DFT results

the Mn-Fe-Al-Sn compound Mn$_{2}$Fe$_{4}$AlSn$_{5}$ (Immm, No. 71) was studied in MACE-MPA-0 (machine-learned potential), where its atomic volume equals 17.9 Å^3/atom.

Within vdW-DF3-opt2, the scandium indium tungsten nitride ScInW$_{2}$N$_{6}$ (Pm, No. 6) ((100) in-plane biaxial strain of -2%) is found to have an atomic volume of 13.9 Å^3/atom.

the Ba-Ca-Al compound Ba$_{2}$CaAl (P4mm, No. 99) was studied in r2SCAN, where its atomic volume equals 44.2 Å^3/atom.

Pb$_{4}$SeSnTe$_{4}$ (C2/m, No. 12) (+2% uniaxial deformation along [001]) was studied in r2SCAN, where its atomic volume equals 33.4 Å^3/atom.

Within mBEEF, the magnesium titanium selenide Mg$_{2}$TiSe$_{4}$ (Fd-3m, No. 227) (under 1.5 GPa pressure) is found to have an atomic volume of 22.9 Å^3/atom.

ordered Mg$_{0.75}$Zn$_{0.25}$O (I-42m, No. 121) was studied in r2SCAN, where its atomic volume equals 11.8 Å^3/atom.

AlAs$_{3}$In$_{3}$N (R3m, No. 160) was studied in GFN1-xTB (tight binding), where its atomic volume equals 22.4 Å^3/atom.

Within r2SCAN, the Mg-Ti-Au-Li compound MgTiAuLi (F-43m, No. 216) is found to have an atomic volume of 16.2 Å^3/atom.

Within r2SCAN, Cr$_{3}$Rb$_{3}$S$_{5}$Te (Cm, No. 8) is found to have an atomic volume of 23.2 Å^3/atom.

the scandium yttrium aluminum nitride Sc$_{2}$YAl$_{2}$N$_{5}$ (R3m, No. 160) was studied in PET-OMAD-S (machine-learned potential), where its atomic volume equals 10.6 Å^3/atom.

Within r2SCAN, the Mo-Ir compound Mo$_{3}$Ir (Pm-3n, No. 223) is found to have an atomic volume of 15.4 Å^3/atom.

Ba$_{3}$Cl$_{3}$P (Pm-3m, No. 221) was studied in PET-OMat-S (machine-learned potential), where its atomic volume equals 38.1 Å^3/atom.